Simulation summary

When the reaction Pd* + 2 Cl* + 2 C2H6(g) → Pd vacancy + Pd(C2H5)2(g) + 2 HCl(g) at a top Pd atom (originally bonded to 4 Cl) on (110)-oriented α-PdCl<sub>2</sub> (in-plane supercell area: 1.55 nm2) is calculated with rev-vdW-DF2//r2SCAN+rVV10 (remark: r2SCAN+rVV10 missed its lab check on which materials etch), the overall reaction energy per atom removed is 5.81 eV.

When the reaction Zr* + 4 F* + 2 CF3COOH(g) → ZrF2(CF3COO)2(g) + 2 HF(g) at the added Zr atom (originally bonded to 6 F) on β-phase ZrF<sub>4</sub>(100) with a single added ZrF<sub>4</sub> unit (in-plane supercell area: 1.54 nm2) is calculated with ωB97M-V//r2SCAN+rVV10 (remark: r2SCAN+rVV10 missed its lab check on which materials etch), the overall reaction energy per atom removed is 2.45 eV.

When the reaction Ba* + 2 F* + 2 PMe3(g) → Ba vacancy + BaF2(PMe3)2(g) at a top Ba atom (originally bonded to 7 F) on BaF<sub>2</sub> surface with (111) orientation (in-plane supercell area: 1.48 nm2) is calculated with RPBE//r2SCAN+rVV10 (remark: not checked against measurements), the overall reaction energy per atom removed is 3.76 eV.

When the reaction La* + 3 Cl* + 3 Htfac(g) → La vacancy + La(tfac)3(g) + 3 HCl(g) (tfac = trifluoroacetylacetonate) at a top La atom (originally bonded to 8 Cl) on LaCl<sub>3</sub> surface with (10-10) orientation (in-plane supercell area: 1.96 nm2) is calculated with rev-vdW-DF2//r2SCAN+rVV10 (remark: r2SCAN+rVV10 missed its lab check on which materials etch), the overall reaction energy per atom removed is 3.52 eV.